Calculated properties

compound; system; functional; remark; result
otherwise H-terminated Si(111); "band of the antisymmetric deformation of BH3 bonded to Si (the higher in wavenumber of 2 such; one mode per cell) at the reacting site after the step B2H6(g) → BH3* + BH3(g) (at two neighbouring top atoms (bare Si and bare Si)), 1.2 nm² cell"; r2SCAN+rVV10; the product may have lower forms; "harmonic wavenumber 1115 cm-1; harmonic wavenumber with D in place of H 812 cm-1"
AlN (aluminum nitride); defect pair of hydrogen in an interstitial position and a magnesium atom occupying an aluminum lattice site, charge 0, Cs symmetry, local vibrational mode: the highest of 3, mainly a stretch of N-H; PBEsol at r2SCAN's lattice; -; harmonic wavenumber 3064 cm-1
amorphous SiO2 with 4.1 OH per nm²; band of the Hf-O stretch of OH bonded to Hf (one mode per cell) at the reacting site after the step (O)2Hf(NEtMe)2* + H2O → (O)2Hf(NEtMe)(OH)* + HNEtMe (earlier: Hf(NEtMe)4 binds at O-H and loses NEtMe as HNEtMe, then the grafted group loses NEtMe as HNEtMe to another O-H), 1.5 nm² cell; rev-vdW-DF2; "such values missed their lab check in r2SCAN+rVV10; one small patch, and a learned potential made the glass; the product may have lower forms; less sure, as it couples to atoms that were held"; harmonic wavenumber 672 cm-1
InP (indium(III) phosphide); defect pair of hydrogen in an interstitial position and a selenium atom occupying a phosphorus lattice site, charge 0, C3v symmetry, local vibrational mode: the highest of 2 found about its light atoms, mainly a stretch of In-H; r²SCAN; rough, as the stretch pulls hard on its neighbours; "harmonic wavenumber 1327 cm-1; harmonic wavenumber (64-site cell, one k-point) 1322 cm-1; harmonic wavenumber (D in place of the defect's H) 941 cm-1"